With PBE0-D3(BJ)/SMD//B3LYP-D4, we obtain for the aqueous cleavage of the Si-O bond of Si(OH)3-OGe(OH)3 (a cluster model of SiGe's oxide) by HF with HCl (1 M pre-complexed etchant, +3 explicit H2O, associative route) (remark: this method missed its lab check) a G(reactant complex) − G(separated reactants) at 25 °C of 0.2 kJ/mol, an activation free energy from the separated reactants to the first transition state (Si–F bond formation) at 25 °C of 55.2 kJ/mol, a relative free energy ΔG of the adduct IM1 at 25 °C (separated reactants taken as zero) of 25.0 kJ/mol, a relative Gibbs energy of TS2 (hydrogen transfer, 25 °C, separated reactants as zero) of 26.4 kJ/mol, a free energy of intermediate 2 (an adduct) with respect to the isolated reactants at 25 °C of 13.8 kJ/mol and a free energy at 25 °C of the third activated complex (cleavage of the Si-O bond) with the separated reactants taken as zero of 21.6 kJ/mol.
Calculations on a Cl atom (bonded to 2 In of the surface) of reacted BCl3 (split into BCl2 (on O) and Cl (on In)) on clean bixbyite In₂O₃(111) surface (adsorbed at a surface density of 0.56 × 10¹⁴ per cm²) with PBEsol ΔSCF on r2SCAN+rVV10 geometries (remark: not checked against measurements; other products may be lower) yield a Cl 2p3/2 XPS chemical shift referenced to the Cl atom bonded to B in the free BCl₃ molecule of -3.35 eV.
Calculations on the ligand transfer O* + NbCl5 → O-NbCl4* + Cl*, which hands Cl to a top Y atom (originally bonded to 5 O) on clean bixbyite Y₂O₃(111) (in-plane supercell area: 1.94 nm2) with RPBE//r2SCAN+rVV10 (remark: not checked against measurements) yield a ΔE_ads before reaction (negative if bound) of -2.29 eV.
With HSE06, we obtain for Tc on Al's site in α-Al2O3 (space group R-3c) (charge +2, spin 1, about C1 symmetry, nucleus: Al with 6 O at 1.84 to 1.96 Å, 3.32 Å from the atom with the most spin) (remark: the isotropic part lacks core polarization) an a_iso(²⁷Al) of 6.79 MHz and a ²⁷Al anisotropic hyperfine constant b (A∥ = a + 2b) of 1.07 MHz.
With HSE06-D3(BJ)//r2SCAN+rVV10, we obtain for the reaction H2O(g) + H* → OH* + H2(g) (exchange with a surface group; the molecule's H atom bonds to the surface group's H atom, and the rest of the molecule stays on the surface) at a surface In atom on InN (112̄0) surface, otherwise clean (1.40 nm² simulation cell) (remark: not checked against measurements) an adsorption energy of the reactant before it reacts (negative values mean binding) of -1.47 eV, a reaction energy ΔE, separated reactants → separated products of 0.31 eV, an E_rxn with the gaseous product still adsorbed, relative to the separated reactants of 0.15 eV and a desorption energy of the volatile product of 0.16 eV.
With optB86b-vdW on r2SCAN geometries, we obtain for Au diffusing by the vacancy mechanism in WC (tungsten monocarbide) (space group P6̄m2) (on the W sublattice, in a pair with one W vacancy) (remark: not checked against measurements) an E_b(solute–vacancy), with E_b > 0 for attraction of 1.19 eV.
Calculations on a Ga atom (bonded to 4 O; to 5 O without the defect; 3.63 Å from the defect) at an O vacancy holding one H (charge +1; as H on metal; the missing O was bonded to 3 Ga and 1 Zn; nearest metals Ga at 1.7 Å, Ga at 2.1 Å, Ga at 2.3 Å, Zn at 2.8 Å and Ga at 3.5 Å) in a-Ga-Zn-O (cation ratio Ga:Zn = 5:1) with LAK on r2SCAN geometries (remark: such values missed their lab check; a learned potential made the glass) yield a ⁷¹Ga quadrupolar coupling constant C_Q of -24.0 MHz.
With rev-vdW-DF2//r2SCAN+rVV10, we obtain for Si2H6 adsorbed on bare β-Si3N4(0001) (coverage 0.67 per nm², intact) (remark: not checked against measurements; the surface is metastable, as it has a lower form; at best metastable, as a reacted form is lower in r2SCAN+rVV10) an electronic adsorption energy ΔE_ads, exothermic negative of -1.07 eV.
With PBEsol ΔSCF on r2SCAN+rVV10 geometries, we obtain for a surface Ti atom (bonded to 5 N, and to Zn of the adsorbate; 0.1 Å below the adsorbate-free surface's top heavy atom) beside the adsorbed product of the step ZnEt* → Zn* + Et* (earlier: ZnEt2 dissociates at its bond to Et) on clean (100) surface of TiN (adsorbed at a surface density of 0.86 × 10¹⁴ per cm²) (remark: its lab check passed, but had no case like this; the product may have lower forms) a titanium 2p3/2 core-electron binding energy shift (ΔCEBE) from the same level in the substrate of 0.02 eV.
Calculations on the aqueous oxidation of the Si-Si bond of Si(OH)F-Si on an edge of a ten-atom cage cut from silicon and capped with H, as on a (100) face (a cluster model of silicon) by H2SO5 (3 further explicit waters, etchant at 1 mol/L, its parts already together, multistep oxidation) with PBE0-D3(BJ)/SMD//B3LYP-D4 (remark: this method missed its lab check; the change with temperature is unreliable; a lower path may exist) yield a log10 k (Eyring, per bond, k in s⁻¹, 80 °C, 1 M preassociated etchant) of 1.4 and a log10 k (Eyring, per bond, k in s⁻¹, 130 °C, 1 M preassociated etchant) of 1.4.
Calculations on an O atom (bonded to 1 In and 2 Ga; 3.89 Å from the defect) at interstitial H (charge +1; as a hydroxyl; nearest metals Zn at 2.5 Å, Zn at 2.5 Å, Ga at 2.5 Å, In at 2.7 Å and In at 3.2 Å) in amorphous indium gallium zinc oxide with an atomic ratio of In:Ga:Zn = 2:1:2 with LAK on r2SCAN geometries (remark: such values missed their lab check; a learned potential made the glass) yield a ¹⁷O C_Q of 5.21 MHz.
With r2SCAN + harmonic transition-state theory, we obtain for an O vacancy near the amorphous SiO₂/β-Ga₂O₃(2̄01) interface (1.0 Å into the β-Ga2O3 from interface 1, total charge +2, reaction: H in the O vacancy + H on a nearby anion → the vacancy + H2) (remark: one path at one site in one model; only H's modes are counted; no tunnelling; not checked against measurements) a ratio of forward rate constants for H and D, k_f(H)/k_f(D), at 125 °C of 3.2, a ratio of forward rate constants for H and D, k_f(H)/k_f(D), at 400 °C of 2.1, a KIE (k_H/k_D) of the reverse reaction at 125 °C of 1.8 and a KIE (k_H/k_D) of the reverse reaction at 400 °C of 1.7.
With rev-vdW-DF2, we obtain for the reaction Ir(C2H4)2(acac)* → Ir(CH3C(O)CC(CH3)O)(C2H4)2* + H* on Ir(211) precovered with 7.7 NH per nm² (1.82 nm² cell, acac: acetylacetonate) (remark: the barrier may be far too high, as the path may not begin at the reactant's lowest pose) a breaking C-H bond distance at the TS of 1.53 angstrom, a magnitude of the TS imaginary frequency with the slab atoms held fixed of 858 1/cm, a net Bader charge on the adsorbate in the activated complex of -0.29 e and a ZPE(TS) − ZPE(reactant state) of -0.17 eV.
With HSE06 ΔSCF on r2SCAN geometries, we obtain for an O atom (neighbours In at 2.07 Å (which has 5 O), In at 2.12 Å (6 O), In at 2.13 Å (6 O); 2.69 Å from the defect) at interstitial H (charge -1; as H on metal; nearest metals In at 1.8 Å, Ga at 2.3 Å, In at 2.9 Å, In at 2.9 Å and In at 3.7 Å) in amorphous indium gallium zinc oxide with an atomic ratio of In:Ga:Zn = 10:1:1 (remark: not checked against measurements; a learned potential made the glass; usually not the lowest form at this charge; without the cell's charged background, about 0.2 eV higher per unit of positive charge) an E_B(O 1s) − ⟨E_B(O 1s, defect-free film)⟩ of -0.42 eV.
With r2SCAN, we obtain for an O atom (bonded to 2 Ga and 1 Zn; 3.33 Å from the defect) at an O vacancy (charge +2; the missing O was bonded to 2 Ga and 1 Zn; nearest metals Ga at 1.6 Å, Ga at 2.4 Å, Zn at 2.7 Å, Ga at 3.0 Å and Ga at 3.5 Å) in amorphous indium gallium zinc oxide with an atomic ratio of In:Ga:Zn = 1:4:1 (remark: not checked against measurements; a learned potential made the glass; includes a lasting rearrangement of the glass; without the cell's charged background, about 0.2 eV higher per unit of positive charge; with the core hole its sign may differ) an initial-state O 1s core-level binding energy shift relative to the O average in the defect-free film of 0.61 eV and a ΔE_B(O 1s, initial state) with respect to the same site in the defect-free cell of 0.30 eV.
Calculations on gaseous Cr(C2Me2)(CO)4 (name: (2-butyne)tetracarbonylchromium) with G0W0@ωB97X-D3(BJ)//ωB97X-D3(BJ) (remark: not checked against measurements) yield an ionization energy of occupied level 13, counted from the highest, degenerate levels grouped of 15.3 eV, an ionization energy of occupied level 14, counted from the highest, degenerate levels grouped of 15.4 eV, an ionization energy of occupied level 15, counted from the highest, degenerate levels grouped of 15.9 eV, an ionization energy of occupied level 16, counted from the highest, degenerate levels grouped of 16.4 eV, an ionization energy of occupied level 17, counted from the highest, degenerate levels grouped of 16.7 eV and an ionization energy of occupied level 18, counted from the highest, degenerate levels grouped of 18.5 eV.
Calculations on the Si–Ti complex (Si_{Hf}–Ti_{Hf}) in ferroelectric orthorhombic hafnium(IV) oxide (charge-state-specific ground-state geometry) with HSE06 (remark: not checked against measurements) yield a V_rel (q = 0) of -5.1 Å³, a slope of the defect formation energy versus biaxial strain in the (001) plane (tensile positive) for charge state 0 of -9 meV/% and a ∂E_form/∂ε for [100] uniaxial loading with free lateral relaxation, tensile strain positive, charge 0 of -110 meV/%.
Calculations on a free-standing (-111) film of 6 cation layers cut from monoclinic (P21/c) ZrO2 (with 2 H2O taken up on each face, doped with 2 N for O and 1 O vacancy per 44 Å² cell, dopants in the outermost cation layer) with PBEsol on r2SCAN+rVV10 geometries (remark: not checked against measurements) yield a N dopant formation energy with NH₃ as the source and H₂O as the sink of 1.088 eV per N.
Calculations on the reaction O-H* + Co(acac)3 → O-Co(acac)2* + Hacac (first ligand exchange) on silanol-terminated SiO₂(101) in the α-cristobalite structure, α_OH = 4.9 OH/nm² (single silanols only) (1.63 nm² simulation cell) with r2SCAN+rVV10 (remark: this method missed its lab check on barriers; a structure isn't fully relaxed; its electronic state is in doubt; the saddle may be that of another motion) yield an activation barrier from the adsorbed state of 1.45 eV, a transition-state energy relative to the separated reactants of 0.01 eV and a reverse barrier height with respect to the products in their adsorbed state of 1.13 eV.
Calculations on an ordered monolayer of the alkyne C10H18 (R-C≡CH → RCC* + ½ H2, R = octyl) on clean Rh(111) (grafting density 5.36 molecules/nm², 1 per simulation cell) with r2SCAN+rVV10 on rev-vdW-DF2 geometries (remark: this kind of calculation missed its lab check; such changes were mostly too negative) yield a work function difference (coated minus uncoated) of -1.51 eV.
With HSE06, we obtain for Tc at the Mg position (Tc_{Mg}) in rock salt magnesium monoxide (total spin moment of 3 μB in the +2 charge state and 2 μB in the +1 charge state) (remark: such values missed their lab check) an E_rel (q = +2, from the q = +1 geometry) of 1.18 eV, a Huang–Rhys factor in charge state +2, starting from the geometry of charge state +1 of 14, an effective phonon frequency ħΩ for charge state +2 in the +2/+1 configuration coordinate diagram of 78 meV, an E_rel (q = +1, from the q = +2 geometry) of 1.18 eV, a Huang–Rhys factor in charge state +1, starting from the geometry of charge state +2 of 15 and an effective phonon frequency ħΩ for charge state +1 in the +2/+1 configuration coordinate diagram of 76 meV.
Calculations on an In atom (neighbours O at 2.08, 2.08, 2.14, 2.18 and 2.29 Å; nearest metal In at 3.11 Å; 3.27 Å from the defect) at an O vacancy with one H 3.2 Å away (charge 0; as H on metal; the missing O was bonded to 4 In; the metals nearest to the vacant site are In at 1.9 Å, In at 2.0 Å, In at 2.4 Å, In at 3.8 Å and In at 3.8 Å) in a-In-Ga-O (cation ratio In:Ga = 3:1) with LAK on r2SCAN geometries (remark: a learned potential made the glass; it may ionize in a larger cell; this form is never the stable one in HSE06) yield a s-orbital spin population in the atom's PAW sphere of 0.006 electrons, a p-orbital spin population in the atom's PAW sphere of 0.004 electrons and a n_d↑ − n_d↓ in the atom's PAW sphere of 0.001 electrons.
With r2SCAN, we obtain for a free-standing 4.09 nm thick (110) film of WSi2 (space group I4/mmm) (18 atomic layers) (remark: this method missed its lab check on elements' work functions) a work function of 4.20 eV.
Calculations on an O atom (of a hydroxyl; neighbours Ga at 2.01 Å (which has 5 O), In at 2.18 Å (6 O), In at 2.38 Å (6 O); H at 0.972 Å; 0.97 Å from the defect) at interstitial H (charge +1; as a hydroxyl; nearest metals Ga at 2.5 Å, In at 2.6 Å, In at 2.8 Å, In at 2.8 Å and In at 3.1 Å) in amorphous indium gallium zinc oxide with an atomic ratio of In:Ga:Zn = 2:3:1 with HSE06 ΔSCF on r2SCAN geometries (remark: a learned potential made the glass; without the cell's charged background, about 0.2 eV higher per unit of positive charge) yield an E_B(O 1s) − ⟨E_B(O 1s, defect-free film)⟩ of 1.49 eV.